{"formula": "normal spinel magnesium aluminium oxide", "case": "-1.5% biaxial strain parallel to (001)", "xc": "PBEsol+D3", "theoretical band gap [eV]": 5.30}
{"formula": "NiRh4Al5", "sg": "P4/m", "xc": "r2SCAN", "density of states within about 0.2 eV of the Fermi level [states/eV per atom]": 0.376}
{"formula": "YScIn2N4", "sg": "P2/m", "case": "+1% uniaxial strain along [100]", "xc": "revTPSS", "theoretical smallest direct gap [eV]": 2.143}
{"formula": "GaBNP", "sg": "P-6m2", "xc": "rev-vdW-DF2", "volume [Å³/atom]": 15.2}
{"formula": "Ta3W2C5", "sg": "R-3m", "case": "+1.5% biaxial strain parallel to (0001)", "xc": "PET-MAD-S 1.6 (machine-learned potential)", "energy relative to the unstrained cell [meV/atom]": 6.199, "mean in-plane stress, positive in tension [GPa]": 6.242}
{"formula": "Sn3Ge2C", "sg": "P3m1", "case": "-2.4% biaxial strain in the (0001) plane", "xc": "optB88-vdW", "density of states within about 0.2 eV of the Fermi level [states/eV per atom]": 0.298, "energy relative to the unstrained cell [meV/atom]": 10.88, "mean in-plane stress, positive in tension [GPa]": -3.147}
{"formula": "epsilon-TiH2", "sg": "I4/mmm", "case": "+1.6% biaxial strain in the (001) plane, other dimensions held", "xc": "PET-OMAD-S (machine-learned potential)", "remark": "without LO-TO splitting", "top optical phonon [cm-1]": 1305}
{"formula": "Hf2ZrS2Se4", "case": "sheet, +2.25% in-plane uniaxial strain perpendicular to the shortest lattice vector", "xc": "r2SCAN+rVV10", "hole mass (harmonic mean over directions) [m_e]": 0.226}